| Compound | Space group | Method | Result |
|---|---|---|---|
| CaLa2RhS6 | R-3 | r²SCAN | theoretical density 4.421 g/cm3; average nearest-neighbor distance ⟨d_NN⟩ 2.515 Å; cell parameter a 7.185 Å; lattice parameter c 15.45 Å; average S nearest-neighbor distance 2.379 Å |
| ordered NaAl0.5Ga0.5PH | Cm | r²SCAN | theoretical density 2.505 g/cm3; average nearest-neighbor distance ⟨d_NN⟩ 2.006 Å; cell parameter a 22.42 Å; length of lattice vector b 3.846 Å; lattice parameter c 6.655 Å; interaxial angle β in the conventional cell 107.3 ° |